{"formula": "Cu2ZnGeTeS3", "sg": "Cm", "case": "Os on Cu's site", "xc": "the study of a defect (r²SCAN, along one configuration coordinate)", "full width at half-maximum (FWHM) of the defect-related PL band at 300 K [eV]": 0.27, "total Huang-Rhys (HR) factor of the defect centre": 19.3}